Crystal & Symmetry & Case & Functional & Result \\
\hline
CuAu3In8 & P422 & - & PBEsol & atomic volume 21 A^3/atom \\
ordered W$_{0.5}$Mo$_{0.5}$Si$_{0.5}$Ge$_{1.5}$ (010) surface & Cm & t$_{film}$ = 4.9 Å & HSE06 & calculated E$_g$ 0.0 eV \\